Calculated properties

compound  symmetry  system  method  remark  result
isolated neutral Sn–Sn diatomic system  -  lowest-energy state found, separate α and β spatial orbitals  scalar-relativistic r2SCAN  -  expectation value of S² at a separation of 0.35 Å 0.00; expectation value of S² at a separation of 0.4 Å 0.00; expectation value of S² at a separation of 0.45 Å 0.00; expectation value of S² at a separation of 0.5 Å 2.01; expectation value of S² at a separation of 0.6 Å 2.01; expectation value of S² at a separation of 0.7 Å 2.01
diamond (C)  -  Ce_C defect  HSE06 hybrid DFT  not checked against measurements  highest stable defect charge state 2 e; lowest stable charge state q -1 e
aqueous cleavage of the Si-O bond of Si(OSi(OH)3)2F-OSi(OH)3 (a cluster model of SiO2) by H3PO4  -  1 M etchant, 3 more waters treated explicitly, associative channel  LC-ωPBE-D3(BJ)/SMD//B3LYP-D4  this method missed its lab check  complexation free energy at 25 °C (reactant complex minus separated reactants) -2.3 kJ/mol; first transition-state free energy referenced to the reactants at infinite separation (silicon–oxygen bond formation, 25 °C) 43.8 kJ/mol; ΔG(INT) vs. separated reactants (adduct, 25 °C) 37.9 kJ/mol; ΔG‡ of the second TS (Si–O scission with H transfer, 25 °C) measured from the separated reactants 66.2 kJ/mol; Gibbs free energy of the product complex relative to the separated reactants at 25 °C 21.5 kJ/mol
TiAl3-type Ga₃Hf  -  orientation-averaged, single crystal, diffuse surface scattering (p = 0)  r2SCAN + a Boltzmann size-effect model  not checked against measurements; its bulk resistivity comes from a calculation that missed its lab check  line resistivity at 295 K (5 nm CD, aspect ratio 1) 40.5 uOhm cm; line resistivity at 295 K (10 nm CD, aspect ratio 1) 25.8 uOhm cm; line resistivity at 295 K (20 nm CD, aspect ratio 1) 18.4 uOhm cm; line resistivity at 295 K (50 nm CD, aspect ratio 1) 14.0 uOhm cm
polar orthorhombic (Pca21) Hf₀.₅Zr₀.₅O₂ with La on 6.25% of the cation sites and compensating vacancies on 1.56% of the O sites  -  (111) layer biaxially strained by 0%, one Hf₁₅Zr₁₅La₂O₆₃ quasirandom cell, no configurational averaging  DFT-LDA  not checked against measurements  a 5.220 Å; cell parameter b 5.024 Å; lattice parameter c 5.065 Å
(111) facet of CaF₂  -  ligand transfer F* + AlCl(CH3)2 → Cl* + AlF(CH3)2, which hands Cl to a top Ca atom (originally bonded to 7 F), surface unit cell of 1.52 nm²  transition-state theory on RPBE//r2SCAN+rVV10  r2SCAN+rVV10 missed its lab check on barriers; a higher saddle may lie on the way; a lower path may exist; the products lie above the transition state  log10 r (r in s⁻¹ per free site) from the gas phase at 1 Torr, 350 °C -2.8; log10 of the unimolecular rate constant in s⁻¹ at 150 °C, adsorbed state to transition state 3.1; log10 of the unimolecular rate constant in s⁻¹ at 250 °C, adsorbed state to transition state 4.9; log10 of the unimolecular rate constant in s⁻¹ at 350 °C, adsorbed state to transition state 6.1
adsorbed TiCl₄ on clean AlN(101̄0)  -  molecularly adsorbed at 1.08 per nm²  RPA@PBEsol//r2SCAN+rVV10  not checked against measurements; partly dissociated, with a bond stretched by over 18%  Ead (negative values indicate attraction to the surface) -4.42 eV
amorphous Si3N4 with 4.3 NH2 and 4.3 NH per nm²  -  MoO2Cl2 adsorbed on a full inhibitor layer of methanesulfonic acid (bound by MeSO3H + NH2* → CH3SO3* + NH3; 3.4 per nm²), 1.16 nm² cell  ωB97M-V//r2SCAN+rVV10  not checked against measurements; one patch of a glass that a learned potential made; the slab has a lower form  adsorption energy of the intact molecule, negative when bound -0.86 eV
SiCl₂N(CH₃)₂ on Co/Si-terminated CoSi(100)  -  -  rev-vdW-DF2  this method missed its lab check  formation energy relative to CH₄(g), NH₃(g), SiH₄(g), HCl(g) and H₂(g) -2.33 eV
non-crystalline Ga-Zn oxide of metal composition Ga:Zn = 1:5  -  O atom (bonded to 4 Zn at 1.95 to 2.03 Å), defect-free, melt-quenched sample 2  r2SCAN meta-GGA  such values missed their lab check; a learned potential made the glass; the sign means little, as η is near 1  C_Q (e²qQ/h) of ¹⁷O -2.26 MHz; electric field gradient asymmetry parameter 0.91
clean (101̄0) surface of GaN strained in-plane by +3.0%  -  reaction NH3(g) → NH2* + H* (dissociative adsorption; NH2 goes to the Ga atom and H to the N atom) at two bonded surface atoms (bare Ga and bare N), surface cell area 1.40 nm²  rev-vdW-DF2//r2SCAN+rVV10  r2SCAN+rVV10 missed its lab check on barriers  Ea from the adsorbed state 0.75 eV; transition state energy with respect to the isolated reactants -0.67 eV; reverse activation barrier Ea(rev) 1.06 eV
amorphous InGaZnO4 (cooled at 3 K/ps)  -  O atom (bonded to 1 In, 1 Ga and 1 Zn at 1.81 to 2.20 Å), defect-free, quenched sample 1  r2SCAN meta-GGA  such values missed their lab check; a learned potential made the glass; the sign means little, as η is near 1  C_Q (e²qQ/h) of ¹⁷O 4.55 MHz; electric field gradient asymmetry parameter 0.94
freestanding Hf₀.₅Zr₀.₅O₂ membrane with (100) faces and 6 cation layers, derived from the monoclinic P21/c polymorph  -  1 × (2 N replacing 3 O) per 27 Å² on each of the two faces, Hf planes alternating with Zr planes  PBEsol on r2SCAN+rVV10 geometries  not checked against measurements  surface formation energy (mean of both faces, relative to the crystal and free NH3 and H2O at 0 K) 4.3 J/m^2; ΔE vs. bulk m-phase (P21/c) and free NH₃ and H₂O at 0 K 1231.6 meV per cation; reaction energy per 3 O replaced by 2 N in the bare film, consuming NH₃ and releasing H₂O (negative if favorable) 4.484 eV; abs(E_vac(top face) − E_vac(bottom face)) 0.01 eV
Cu in place of one Si atom in the top plane of the Si-terminated hexagonal MoSi2(10-11) surface  -  -  rev-vdW-DF2  this method missed its lab check on pure metals  substitution energy of Cu for Si relative to bulk Cu and bulk Si 1.17 eV; E_segr from a like site at 4.5 Å depth to this site (negative if exothermic) 0.08 eV
the aqueous cleavage of the Si-N bond of Si(NH2)2(OH)-NHSiH3 (a cluster model of silicon nitride) by HCl  -  3 further explicit waters, etchant at 1 mol/L, its parts already together, associative path  PBE0-D3(BJ)/SMD//B3LYP-D4  this method missed its lab check  ΔG(INT3, adduct) vs. separated reactants at 25 °C 9.0 kJ/mol; Gibbs energy of the fourth transition state relative to the separated reactants (Si-N breaks and Si-Cl breaks, 25 °C) 20.9 kJ/mol; Gibbs free energy of the product complex relative to the separated reactants at 25 °C -41.5 kJ/mol
Ru  No. 194  substitutional O (O_Ru) in the off-centre configuration  DFT (PBEsol)  not checked against measurements  defect formation energy relative to the lowest-energy O site 0.69 eV
gaseous CrOF4  -  name: tetrafluorooxochromium  B2GP-PLYP-D3(BJ)//ωB97X-D3(BJ)  not checked against measurements  EA_v 4.02 eV
HfO₂ with an interfacial layer of SiO₂ on Si₀.₅Ge₀.₅(001) strained to match silicon  -  mean line of the regular Si atoms inside the amorphous SiO2 on the channel's lower face in a stack  r2SCAN ΔSCF on HSE06 geometries  one small model of the interface; the alloy is an ordered stand-in; includes this model's interface dipole  Si 2p core-level energy below the Si₀.₅Ge₀.₅ valence band maximum, with one-point calibration to experiment 103.76 eV
substitutional F on the O site in amorphous In-Zn-O (In:Zn = 2:1)  -  EF = EC, relative to ½F₂ and ½O₂, O site with In neighbors at 2.13, 2.17, 2.18 and 2.24 Å in the pristine host  r2SCAN meta-GGA  a learned potential made the glass; not checked against measurements; one site in one model; in a larger cell the conduction band may take its electrons; includes a lasting rearrangement of the glass  E_f (q = -1) 1.47 eV
mono-H-terminated Si(100)-(2×1) (one H bonded to each dimer atom)  -  etch step (*Ge)2(*SiH)SiF + HF(g) → (*Ge)(*SiH)SiF2 + *GeH (HF breaking the Si-Ge back bond; Ge in place of two of the site's Si neighbours), surface unit cell of 1.18 nm²  r2SCAN+rVV10  -  bond distance of the new Si–F bond in the final state 1.60 Å; bond distance of the new Ge–H bond in the final state 1.54 Å
CH₂CHCC on Al/Rh-terminated RhAl(110)  -  -  rev-vdW-DF2  -  q_ads (Bader) -1.05 e; adsorption-induced work function change at a coverage of one adsorbate per 1.01 nm² -0.41 eV; largest harmonic frequency of the adsorbed species 3144 1/cm
monoclinic HfO₂  -  nearest-neighbor Hᵢ–Nᵢ pair, charge 0, atom: O with 1 N at 1.49 Å and 3 Hf at 2.18 to 2.21 Å, 1.5 Å from the defect  r2SCAN ΔSCF  such values missed their lab check  O 1s core-level shift relative to the same site in the perfect crystal 2.20 eV; ΔEB(O 1s) relative to the perfect-crystal O site average 1.96 eV; O 1s initial-state CLS vs. the equivalent site in defect-free bulk 2.12 eV; ΔEB(O 1s) due to final-state effects (vs. the same site in the pristine host) 0.08 eV
reaction Ir(MeCp)(chd)(g) → Ir(s) + 33/4 C(s) + 15/4 CH4(g)  -  chd: 1,3-cyclohexadiene  r2SCAN+rVV10//rev-vdW-DF2  this method missed its lab check, putting depositions too far uphill  ZPE-uncorrected reaction energy (electronic energies only) -5.63 eV; reaction free energy at 200 °C with each gas at 1 bar -7.41 eV; reaction free energy at 300 °C with each gas at 1 bar -7.73 eV; reaction free energy at 400 °C with each gas at 1 bar -8.05 eV
NiW₂B₂  No. 71  crystal structure from r²SCAN, cell edges a, b, c in order of increasing length  LAK + Boltzmann transport with a constant mean free path  the same calculation in r2SCAN missed its lab check  apparent carrier concentration from the magnitude of the mean Hall coefficient at 295 K 2.78 ×10²² cm⁻³; Hall mobility per nm of mean free path at 295 K 1.25 cm² V⁻¹ s⁻¹
CH₂OH* → CH₂* + OH* reaction on silicon-terminated MnP-type RhSi(011) (axes b < a < c)  -  -  rev-vdW-DF2  not checked against measurements  reaction energy relative to isolated adsorbed species, without coadsorbate interactions -1.18 eV
Al(N(CH3)2)Cl2 adsorbed on Al/Sc-terminated Al3Sc(111)  -  -  detailed balance with unit sticking on RPBE//rev-vdW-DF2  the same calculation in rev-vdW-DF2 missed its lab check on binding energies  log₁₀ of the desorption rate coefficient in s⁻¹ at 200 °C 10.2; log₁₀ of the desorption rate coefficient in s⁻¹ at 300 °C 11.6; log₁₀ of the desorption rate coefficient in s⁻¹ at 400 °C 12.5
Al(N(CH3)2)(iPr-amd) adsorbed on Al-terminated θ-CuAl2(001)  -  iPr-amd: N,N'-diisopropylacetamidinate  r2SCAN+rVV10//rev-vdW-DF2  the same calculation in rev-vdW-DF2 missed its lab check  formation energy relative to Al(s), CH₄(g), NH₃(g) and H₂(g) 6.63 eV
CH₃CH₂CH₃ adsorbed on the Co (0001) facet  -  -  rev-vdW-DF2  -  ΔZPVE on adsorption -0.01 eV; q_ads (Bader) -0.03 e; adsorption-induced work function change at a coverage of one adsorbate per 0.85 nm² -0.40 eV; largest harmonic frequency of the adsorbed species 2996 1/cm
zinc-blende Ge₀.₅Si₀.₅  -  Ba_Si defect  r2SCAN with HSE06 band edges  not converged with the cell's size; unreliable, as a larger cell changes the relaxation energy greatly  average vibrational quantum for hole capture by a center of charge -1 19 meV
germanium (100) surface, initially bare with p(2×2) buckled dimers, with 3.1 × 10¹⁴ Cl atoms/cm² adsorbed  -  reaction HCl(g) → Cl(surface) + 1/2 H2(g), surface unit cell of 1.28 nm²  HSE06//r2SCAN+rVV10  r2SCAN+rVV10 missed its lab check on metals  mean reaction energy between zero coverage and this coverage -1.10 eV
(110) facet of CuCl  -  reaction Cu* + Cl* + CH3COOH(g) → Cu vacancy + Cu(CH3COO)(g) + HCl(g) at a top Cu atom (originally bonded to 3 Cl), surface unit cell of 1.60 nm²  rev-vdW-DF2//r2SCAN+rVV10  r2SCAN+rVV10 missed its lab check on which materials etch; the whole slab distorted, so it may not be the real surface  overall reaction energy per removed atom 3.42 eV
gaseous GeMe(vinyl)⁻  -  doublet, anion of: methyl(vinyl)germanium  ωB97X-D3(BJ)  -  net Hirshfeld charge on the Ge atom -0.30 e; net Hirshfeld charge on the Me ligand -0.28 e; Hirshfeld (stockholder) charge on the ethenyl ligand -0.42 e; Hirshfeld atomic spin population of germanium 0.71; Hirshfeld spin population of the methyl group 0.07; Hirshfeld-integrated spin density ρs on the ethenyl group 0.22